Simulation summary

Within detailed balance with unit sticking on rev-vdW-DF2, adsorbed SiF2I2 on Co/Si-terminated CoSi(100) (remark: this method missed its lab check on binding energies) is found to have a lg(k_des/s⁻¹) at T = 200 °C of 4.4, a lg(k_des/s⁻¹) at T = 300 °C of 6.5 and a lg(k_des/s⁻¹) at T = 400 °C of 8.0.

CH3CCH adsorbed on the Al-terminated RuAl(100) surface was studied in detailed balance with unit sticking on r2SCAN+rVV10//rev-vdW-DF2 (remark: the same calculation in rev-vdW-DF2 missed its lab check on binding energies; the program warned about an electronic state), where its lg(k_des/s⁻¹) at T = 200 °C equals 1.2, its lg(k_des/s⁻¹) at T = 300 °C equals 3.9 and its lg(k_des/s⁻¹) at T = 400 °C equals 5.8.

AlCpI2 adsorbed on Al-terminated Al3Ti(110) was studied in detailed balance with unit sticking on rev-vdW-DF2 (remark: this method missed its lab check on binding energies; some starts fell apart, so it may be short-lived), where its lg(k_des/s⁻¹) at T = 200 °C equals -7.4, its lg(k_des/s⁻¹) at T = 300 °C equals -3.1 and its lg(k_des/s⁻¹) at T = 400 °C equals -0.1.

Within detailed balance with unit sticking on rev-vdW-DF2, C2H4 adsorbed on Si-terminated Mo3Si(110) (remark: this method missed its lab check on binding energies) is found to have a lg(k_des/s⁻¹) at T = 200 °C of 8.6, a lg(k_des/s⁻¹) at T = 300 °C of 10.0 and a lg(k_des/s⁻¹) at T = 400 °C of 10.9.

Within detailed balance with unit sticking on r2SCAN+rVV10//rev-vdW-DF2, the AlBr3/W(110) adsorption system (remark: the same calculation in rev-vdW-DF2 missed its lab check on binding energies; a pose with a barely broken bond is lower; some starts fell apart, so it may be short-lived) is found to have a lg(k_des/s⁻¹) at T = 200 °C of -16.1, a lg(k_des/s⁻¹) at T = 300 °C of -10.4 and a lg(k_des/s⁻¹) at T = 400 °C of -6.5.

Within detailed balance with unit sticking on r2SCAN+rVV10//rev-vdW-DF2, HI adsorbed on the Si-terminated NiSi2(111) surface (remark: the same calculation in rev-vdW-DF2 missed its lab check on binding energies; some starts fell apart, so it may be short-lived) is found to have a lg(k_des/s⁻¹) at T = 200 °C of 12.1, a lg(k_des/s⁻¹) at T = 300 °C of 12.4 and a lg(k_des/s⁻¹) at T = 400 °C of 12.7.

adsorbed SiHF3 on Ni/Si-terminated NiSi(111) was studied in detailed balance with unit sticking on rev-vdW-DF2 (remark: this method missed its lab check on binding energies), where its lg(k_des/s⁻¹) at T = 200 °C equals 13.1, its lg(k_des/s⁻¹) at T = 300 °C equals 13.3 and its lg(k_des/s⁻¹) at T = 400 °C equals 13.5.

Within detailed balance with unit sticking on rev-vdW-DF2, the CH3I/Mo(111) adsorption system (remark: this method missed its lab check on binding energies) is found to have a lg(k_des/s⁻¹) at T = 200 °C of 3.2, a lg(k_des/s⁻¹) at T = 300 °C of 5.2 and a lg(k_des/s⁻¹) at T = 400 °C of 6.5.

Within detailed balance with unit sticking on optB88-vdW//rev-vdW-DF2, the NiI2/Ni(111) adsorption system (remark: the same calculation in rev-vdW-DF2 missed its lab check on binding energies) is found to have a lg(k_des/s⁻¹) at T = 200 °C of -24.9, a lg(k_des/s⁻¹) at T = 300 °C of -17.6 and a lg(k_des/s⁻¹) at T = 400 °C of -12.4.

SiH2I2 on Ni-terminated δ-Ni2Si(100), axes b < a < c was studied in detailed balance with unit sticking on r2SCAN+rVV10//rev-vdW-DF2 (remark: the same calculation in rev-vdW-DF2 missed its lab check on binding energies; an adsorbate has partly split; some starts fell apart, so it may be short-lived), where its lg(k_des/s⁻¹) at T = 200 °C equals -12.4, its lg(k_des/s⁻¹) at T = 300 °C equals -7.2 and its lg(k_des/s⁻¹) at T = 400 °C equals -3.6.

Within detailed balance with unit sticking on r2SCAN+rVV10//rev-vdW-DF2, SiCl4/PtSi(011), Si-terminated, axes b < a < c (remark: the same calculation in rev-vdW-DF2 missed its lab check on binding energies) is found to have a lg(k_des/s⁻¹) at T = 200 °C of 11.6, a lg(k_des/s⁻¹) at T = 300 °C of 12.2 and a lg(k_des/s⁻¹) at T = 400 °C of 12.6.

Within detailed balance with unit sticking on RPBE//rev-vdW-DF2, WO2F2 adsorbed on Si-terminated tetragonal WSi2(112) (remark: the same calculation in rev-vdW-DF2 missed its lab check on binding energies) is found to have a lg(k_des/s⁻¹) at T = 200 °C of -0.3, a lg(k_des/s⁻¹) at T = 300 °C of 2.8 and a lg(k_des/s⁻¹) at T = 400 °C of 5.1.

chd adsorbed on Si-terminated tetragonal MoSi2(112) (chd: 1,3-cyclohexadiene) was studied in detailed balance with unit sticking on rev-vdW-DF2 (remark: this method missed its lab check on binding energies), where its lg(k_des/s⁻¹) at T = 200 °C equals -2.1, its lg(k_des/s⁻¹) at T = 300 °C equals 1.5 and its lg(k_des/s⁻¹) at T = 400 °C equals 3.9.

Within detailed balance with unit sticking on optB88-vdW//rev-vdW-DF2, cyclo[CH2CH2CH2CH2CH2]/C54-TiSi2(111), Si-terminated (remark: the same calculation in rev-vdW-DF2 missed its lab check on binding energies) is found to have a lg(k_des/s⁻¹) at T = 200 °C of 10.9, a lg(k_des/s⁻¹) at T = 300 °C of 11.6 and a lg(k_des/s⁻¹) at T = 400 °C of 12.1.

I2 adsorbed on Si-terminated CoSi2(111) was studied in detailed balance with unit sticking on optB88-vdW//rev-vdW-DF2 (remark: the same calculation in rev-vdW-DF2 missed its lab check on binding energies; some starts fell apart, so it may be short-lived), where its lg(k_des/s⁻¹) at T = 200 °C equals 4.0, its lg(k_des/s⁻¹) at T = 300 °C equals 5.9 and its lg(k_des/s⁻¹) at T = 400 °C equals 7.3.

the N2/Ru(0001) adsorption system was studied in detailed balance with unit sticking on rev-vdW-DF2 (remark: this method missed its lab check on binding energies), where its lg(k_des/s⁻¹) at T = 200 °C equals 8.0, its lg(k_des/s⁻¹) at T = 300 °C equals 9.3 and its lg(k_des/s⁻¹) at T = 400 °C equals 10.1.

Within detailed balance with unit sticking on r2SCAN+rVV10//rev-vdW-DF2, C2H6 adsorbed on Si-terminated ZrSi2(021) (axes c < a < b) (remark: the same calculation in rev-vdW-DF2 missed its lab check on binding energies) is found to have a lg(k_des/s⁻¹) at T = 200 °C of 11.9, a lg(k_des/s⁻¹) at T = 300 °C of 12.1 and a lg(k_des/s⁻¹) at T = 400 °C of 12.2.

RuCl4 adsorbed on Ru/Si-terminated CsCl-type RuSi(110) was studied in detailed balance with unit sticking on r2SCAN+rVV10//rev-vdW-DF2 (remark: the same calculation in rev-vdW-DF2 missed its lab check on binding energies; may be bound too weakly, as this method favours another spin), where its lg(k_des/s⁻¹) at T = 200 °C equals -29.9, its lg(k_des/s⁻¹) at T = 300 °C equals -21.6 and its lg(k_des/s⁻¹) at T = 400 °C equals -15.8.

Ir(acac)3 on Ir(211) (acac: acetylacetonate) was studied in detailed balance with unit sticking on rev-vdW-DF2 (remark: this method missed its lab check on binding energies), where its lg(k_des/s⁻¹) at T = 200 °C equals -12.7, its lg(k_des/s⁻¹) at T = 300 °C equals -6.7 and its lg(k_des/s⁻¹) at T = 400 °C equals -2.6.

SiH3OC(CH3)(CHC(CH3)(O))(ads) on Rh(211) was studied in detailed balance with unit sticking on r2SCAN+rVV10//rev-vdW-DF2 (remark: the same calculation in rev-vdW-DF2 missed its lab check on binding energies; a lower, chelated state may have been missed; the slab's lower magnetic state isn't used), where its lg(k_des/s⁻¹) at T = 200 °C equals -11.1, its lg(k_des/s⁻¹) at T = 300 °C equals -5.9 and its lg(k_des/s⁻¹) at T = 400 °C equals -2.3.

the surface species AlH2(pentane-2,4-dionato) on aluminum/nickel-terminated NiAl(110) (acac: acetylacetonate) was studied in detailed balance with unit sticking on optB88-vdW//rev-vdW-DF2 (remark: the same calculation in rev-vdW-DF2 missed its lab check on binding energies), where its lg(k_des/s⁻¹) at T = 200 °C equals -1.1, its lg(k_des/s⁻¹) at T = 300 °C equals 2.2 and its lg(k_des/s⁻¹) at T = 400 °C equals 4.5.

CO adsorbed on Si-terminated TaSi2(10-12) was studied in detailed balance with unit sticking on optB88-vdW//rev-vdW-DF2 (remark: the same calculation in rev-vdW-DF2 missed its lab check on binding energies), where its lg(k_des/s⁻¹) at T = 200 °C equals 1.7, its lg(k_des/s⁻¹) at T = 300 °C equals 4.1 and its lg(k_des/s⁻¹) at T = 400 °C equals 5.7.

Within detailed balance with unit sticking on r2SCAN+rVV10//rev-vdW-DF2, adsorbed TiI3 on N/Ti-terminated TiN(100) (remark: the same calculation in rev-vdW-DF2 missed its lab check on binding energies) is found to have a lg(k_des/s⁻¹) at T = 200 °C of -21.9, a lg(k_des/s⁻¹) at T = 300 °C of -14.9 and a lg(k_des/s⁻¹) at T = 400 °C of -10.1.

MoF5 adsorbed on the Si-terminated Mo5Si3(110) surface was studied in detailed balance with unit sticking on r2SCAN+rVV10//rev-vdW-DF2 (remark: the same calculation in rev-vdW-DF2 missed its lab check on binding energies; some starts fell apart, so it may be short-lived), where its lg(k_des/s⁻¹) at T = 200 °C equals -10.6, its lg(k_des/s⁻¹) at T = 300 °C equals -5.5 and its lg(k_des/s⁻¹) at T = 400 °C equals -1.9.

Within detailed balance with unit sticking on rev-vdW-DF2, CH3C(O)CHCCH2* on ScSi(010) (Sc/Si termination, cell with c < a < b) (remark: this method missed its lab check on binding energies; the program warned about an electronic state) is found to have a lg(k_des/s⁻¹) at T = 200 °C of -19.9, a lg(k_des/s⁻¹) at T = 300 °C of -13.1 and a lg(k_des/s⁻¹) at T = 400 °C of -8.3.

AlH3 adsorbed on Al-terminated Al3Ta(110) was studied in detailed balance with unit sticking on r2SCAN+rVV10//rev-vdW-DF2 (remark: the same calculation in rev-vdW-DF2 missed its lab check on binding energies), where its lg(k_des/s⁻¹) at T = 200 °C equals -8.4, its lg(k_des/s⁻¹) at T = 300 °C equals -4.0 and its lg(k_des/s⁻¹) at T = 400 °C equals -1.0.

Within detailed balance with unit sticking on RPBE//rev-vdW-DF2, CH3C(O)CHCCH2/IrSi(011), Si-terminated, axes b < a < c (remark: the same calculation in rev-vdW-DF2 missed its lab check on binding energies) is found to have a lg(k_des/s⁻¹) at T = 200 °C of 4.4, a lg(k_des/s⁻¹) at T = 300 °C of 7.2 and a lg(k_des/s⁻¹) at T = 400 °C of 9.1.

Within detailed balance with unit sticking on optB88-vdW//rev-vdW-DF2, Al(CH3CH(CH3)O)(CH3)2 adsorbed on Al-terminated γ-TiAl(110) (remark: the same calculation in rev-vdW-DF2 missed its lab check on binding energies) is found to have a lg(k_des/s⁻¹) at T = 200 °C of -0.5, a lg(k_des/s⁻¹) at T = 300 °C of 3.0 and a lg(k_des/s⁻¹) at T = 400 °C of 5.4.

adsorbed CH3 on Al/Sc-terminated Al3Sc(111) was studied in detailed balance with unit sticking on r2SCAN+rVV10//rev-vdW-DF2 (remark: the same calculation in rev-vdW-DF2 missed its lab check on binding energies), where its lg(k_des/s⁻¹) at T = 200 °C equals -4.6, its lg(k_des/s⁻¹) at T = 300 °C equals -1.0 and its lg(k_des/s⁻¹) at T = 400 °C equals 1.6.

CH2NH adsorbed on N-terminated ε-TaN(10-11) was studied in detailed balance with unit sticking on rev-vdW-DF2 (remark: this method missed its lab check on binding energies), where its lg(k_des/s⁻¹) at T = 200 °C equals -16.9, its lg(k_des/s⁻¹) at T = 300 °C equals -10.9 and its lg(k_des/s⁻¹) at T = 400 °C equals -6.6.

[Al(CH3CH(CH2)CH3)2F] adsorbed on the RhAl(110) slab with both Al and Rh in its terminating layer was studied in detailed balance with unit sticking on optB88-vdW//rev-vdW-DF2 (remark: the same calculation in rev-vdW-DF2 missed its lab check on binding energies), where its lg(k_des/s⁻¹) at T = 200 °C equals -4.5, its lg(k_des/s⁻¹) at T = 300 °C equals -0.3 and its lg(k_des/s⁻¹) at T = 400 °C equals 2.6.

Within detailed balance with unit sticking on RPBE//rev-vdW-DF2, adsorbed HCHO on Al/Co-terminated CoAl(110) (remark: the same calculation in rev-vdW-DF2 missed its lab check on binding energies) is found to have a lg(k_des/s⁻¹) at T = 200 °C of 8.4, a lg(k_des/s⁻¹) at T = 300 °C of 10.0 and a lg(k_des/s⁻¹) at T = 400 °C of 11.1.